Calculated properties

* CuCr2Se4 in Fd-3m: SevenNet-l3i5 (machine-learned potential) formation energy per atom -0.50 eV per atom
* Ta₂Nb₄C₃ in C2/m, ordered, space group C2/m, 50% unlike pairs: SevenNet-0 (machine-learned potential) formation energy per atom -0.57 eV per atom
* PbCdSSe in P3m1: DFT (LDA) (remark: doubtful: it includes the strain energy of another functional's geometry) formation energy per atom -0.42 eV per atom
* Zn2SSe in R3m: DFT-PBE formation energy per atom -0.74 eV per atom
* ordered PbSe₀.₂Te₀.₈ in I4/mmm: WC (remark: doubtful: it includes the strain energy of another functional's geometry) formation energy per atom -0.39 eV per atom
* Ba2RuNbO6 in Fm-3m: DFT (LDA) (remark: doubtful: it includes the strain energy of another functional's geometry) formation energy per atom -2.80 eV per atom
* Sc₂AlBN₄ in Cm: rev-vdW-DF2 (remark: doubtful: it includes the strain energy of another functional's geometry) formation energy per atom -1.35 eV per atom
* GeSc₃SbS₇ in P3m1: DFT (r2SCAN) (remark: doubtful: it includes the strain energy of another functional's geometry) formation energy per atom -1.41 eV per atom
* Cs₅NaSe₃ in P6̄2m: DFT (r2SCAN) formation energy per atom -1.16 eV per atom
* PbGe₄ in I4̄m2: DFT-PBEsol formation energy per atom 0.16 eV per atom
* HfGeSi in F222: PET-OMat-S (machine-learned potential) formation energy per atom -0.44 eV per atom
* Nb₂WMo₂ in R3̄m: PET-OMAD-S (machine-learned potential) formation energy per atom -0.07 eV per atom